Calculated properties

With GGA-PBEsol, we obtain for K2SrTa2O7 (I4/mmm) (remark: without LO-TO splitting) a highest phonon wavenumber at q = 0 (without LO–TO splitting) of 795 cm⁻¹.
With GGA-PBEsol, we obtain for Sr3Sc2O6 (I4/mmm) a lowest q = 0 optical phonon frequency ν_opt (minus sign if imaginary) of 63.44 cm⁻¹, an average ε_∞ of 4.104, a long-wavelength refractive index n_∞ averaged over polarisation directions of 2.026 and a birefringence Δn (n_e − n_o) of -0.014.
With r2SCAN meta-GGA, we obtain for Ti5In (Cmmm) a near-Fermi-level density of states (DOS, window half-width ≈ 0.2 eV) of 1.272 states/eV per atom.
With revTPSS, we obtain for HfZrGe2O8 (C2/m) (remark: doubtful: it includes the strain energy of another functional's geometry) an enthalpy of formation of -2.5 eV/atom.
Calculations on BaVCoP2 (I-4m2) with MACE-MPA-0 (machine-learned potential) yield a cell volume per atom of 19 Å³/atom.
With HSE06 hybrid DFT, we obtain for Ta2TiSiC4 (P3m1) (20% unlike-species pairs, P3m1 ordering) a calculated energy gap of 0.0 eV.
With HSE06 hybrid DFT, we obtain for PtPd2Zn6 (C2/m) (-2.25% biaxial strain in the (001) plane) a near-Fermi-level density of states (DOS, window half-width ≈ 0.2 eV) of 0.218 states/eV per atom, an energy relative to the unstrained structure of 4.573 meV atom⁻¹ and an avg. in-plane stress (+ = tension) of -2.127 GPa.
Calculations on ZrNH (P4/nmm) with HSE06 hybrid DFT (remark: doubtful: it includes the strain energy of another functional's geometry) yield an energy per atom referenced to the F-43m atomic arrangement of 179.5 meV atom⁻¹.
With HSE06 hybrid DFT, we obtain for TiSnN2H2 (P4mm) (remark: doubtful: it includes the strain energy of another functional's geometry) an enthalpy of formation of 0.2 eV/atom.
Calculations on Hg3Zn3SSe5 (P3m1) ((0001) plane strained biaxially by +2.4%) with r2SCAN meta-GGA yield an energy relative to the unstrained structure of 8.346 meV atom⁻¹ and an avg. in-plane stress (+ = tension) of 2.165 GPa.
With optB88-vdW, we obtain for Li3CdIr4Rh4Al4 (P-43m) a calculated energy gap of 0.0 eV.
Calculations on Ge6S5 (C2/m) with GGA-PBEsol yield an enthalpy of formation of -0.1 eV/atom.
Calculations on PbZnS2O8 (P-3) with GGA-PBEsol yield a crystal density of 5.141 g cm⁻³, an avg. NN distance r_NN of 1.644 Å, a lattice parameter a of 4.894 Å, a cell parameter along the c axis of 7.236 Å and an average distance from the Pb site to its 12 nearest neighbors of 2.820 Å.
With GGA-PBEsol, we obtain for Sr2NiPd (P6_3/mmc) a second-order elastic constant C13 of 8.19 GPa, a second-order elastic constant C33 of 33.67 GPa, a second-order elastic constant C44 of 4.64 GPa, a largest local spin magnetic moment μ_spin of 0.163 Bohr magnetons and a ν_VRH of 0.314.
Calculations on V4WC4O (R-3m) with HSE06 hybrid DFT yield a calculated energy gap of 0.0 eV.
With SCAN, we obtain for GeBiTe3 (P2_1/m) a near-Fermi-level density of states (DOS, window half-width ≈ 0.2 eV) of 0.497 states/eV per atom.
With vdW-DF-C09, we obtain for NiPtSi2 (Pmc2_1) (in the unit cell of IrPtSi2) a near-Fermi-level density of states (DOS, window half-width ≈ 0.2 eV) of 0.286 states/eV per atom.
Calculations on SrTi2HfO6 (P4/mmm) (P = 2 GPa) with r2SCAN meta-GGA yield a cell volume per atom of 11 Å³/atom.
With GGA-PBEsol, we obtain for Ti2CoAl3 (Cmmm) a lattice parameter a of 3.788 Å, a b-axis lattice constant of 11.61 Å, a cell parameter along the c axis of 3.937 Å, a crystal density of 4.520 g cm⁻³ and an avg. NN distance r_NN of 2.653 Å.
With rSCAN, we obtain for CdCoO2 (P4/mmm) (remark: doubtful: it includes the strain energy of another functional's geometry) an enthalpy of formation of -1.0 eV/atom.
Calculations on Cd2SnSiAs4 (Ama2) with r2SCAN meta-GGA yield a crystal density of 5.306 g cm⁻³, an avg. NN distance r_NN of 2.448 Å, a lattice parameter a of 8.515 Å, a b-axis lattice constant of 8.503 Å and a cell parameter along the c axis of 11.61 Å.
Calculations on C13H10P4O5 (C2) with r2SCAN+D3(BJ) yield a m_e* of 2.70 m_0.
Calculations on CrTaF6 (P4/mmm) (67% unlike-species pairs, P4/mmm ordering) with GGA-PBEsol yield a crystal density of 4.316 g cm⁻³ and an avg. NN distance r_NN of 1.969 Å.
With r2SCAN+D3(BJ), we obtain for SnS2 (R-3m) a second-order elastic constant C33 of 29.66 GPa, a second-order elastic constant C44 of 8.74 GPa and a ν_VRH of 0.239.
With r2SCAN+rVV10, we obtain for Ta2NbWSe8 (Pmm2) a cell volume per atom of 22 Å³/atom.
Calculations on Ca2Li2STeF2 (P4mm) with rev-vdW-DF2 yield a calculated minimum direct energy gap of 2.195 eV.
With r2SCAN meta-GGA, we obtain for RuNi2Cu3 (Pm) ((010) plane strained biaxially by -1%) a maximum first-shell bond length around nickel of 2.555 Å and a (010) out-of-plane strain of 0.761 %.
Calculations on UCd2O5 (C2/c) with r2SCAN+D3(BJ) yield a directionally averaged hole effective mass (harmonic mean) of 2.286 m_0.
With HSE06 hybrid DFT, we obtain for Cs2BaPb2Te4 (C2/m) a calculated minimum direct energy gap of 1.428 eV and a directionally averaged hole effective mass (harmonic mean) of 0.959 m_0.
With DFT-LDA, we obtain for Y4Li2InGa (R-3m) (in the unit cell of Y4Ag2InGa) a calculated energy gap of 0.0 eV.
Calculations on PtSe2O8 (C2/m) with RS-DDH yield a calculated minimum direct energy gap of 4.762 eV.
With r2SCAN meta-GGA, we obtain for AuBiS2 (R-3m) a crystal density of 8.981 g cm⁻³, an avg. NN distance r_NN of 2.767 Å, a lattice parameter a of 4.050 Å, a cell parameter along the c axis of 18.35 Å and an average distance from the Au site to its 6 nearest neighbors of 2.738 Å.